Calculated properties

According to SevenNet-l3i5 (machine-learned potential), CrMoCN (space group P3m1) (remark: without LO-TO splitting) has a top optical phonon of 856 cm⁻¹.

According to DFT-PBEsol, CoAl2 (space group I4/mmm) (remark: without LO-TO splitting) has a top optical phonon of 466 cm⁻¹.